DFT results

Calculations on Ti₇Te in Fm-3m, No. 225 (under 12 GPa) with BEEF-vdW yield a mean atomic volume of 16 Å^3/atom.